Calculated properties

Mg7NiMn6O14 (R-3)
functional: r²SCAN+U
E_form: -2.44 eV atom⁻¹

V2IrB (Cmcm)
functional: PBEsol
E_form: -0.51 eV atom⁻¹

Pd3Ge2O5 (Pmn21)
functional: r2SCAN
E_form: -1.05 eV atom⁻¹

Cu2HfO3 (P-62m)
functional: r2SCAN
E_form: -2.05 eV atom⁻¹

Ba2CuCoN2 (P2/c)
functional: r2SCAN
E_form: -0.53 eV atom⁻¹

orthorhombic bixbyite Mn2O3
functional: HSE06
E_form: -1.90 eV atom⁻¹
observed: formation enthalpy -958 kJ/mol (orthorhombic)

Y3Si6N11 (P4bm)
functional: r2SCAN
E_form: -1.53 eV atom⁻¹

Mg2Ti2Se5 (C2/m)
functional: r²SCAN+rVV10
E_form: -1.38 eV atom⁻¹

HfTa2O7 (Ima2)
functional: r²SCAN+rVV10
E_form: -3.31 eV atom⁻¹

Li2SrIn2Ge2 (R-3m)
functional: r2SCAN
E_form: -0.47 eV atom⁻¹

Fe4CoNiPd2Al8 (P4/mmm)
functional: r²SCAN+rVV10
E_form: -0.47 eV atom⁻¹

Ba4CoFeN4 (P4/mmm)
functional: r2SCAN
E_form: -0.48 eV atom⁻¹